Computed values

[r2SCAN meta-GGA] In2Ir2PdTi3Zn (Amm2, #38): ρ = 10.42 g/cm3, ⟨d_NN⟩ = 2.621 Å, unit-cell edge length a = 3.048 Å, cell length b = 12.96 Å, c lattice constant = 7.505 Å, average distance from the Ti site to its 13 nearest neighbors = 2.925 Å